First-principles data

According to DFT (PBE), Ba2Mn2Bi2O [P63/mmc] (remark: not the ground state) has a net magnetization of 1.38 μ_B/atom. At the vdW-DF-cx level, CaCNAs [No. 160] (remark: doubtful: it includes the strain energy of another functional's geometry) shows an E_form of -0.32 eV atom⁻¹. According to DFT-LDA, WSe3 (tungsten triselenide) [No. 129] (remark: doubtful: it includes the strain energy of another functional's geometry) has an energy relative to the P4/ncc phase of 306.1 meV/atom. According to DFT (PBE), a sheet of WTe2 (+3% uniaxial strain in its plane, at right angles to a shortest lattice vector, other dimensions held) has a DOS within ~0.2 eV of EF of 0.193 states/eV per atom.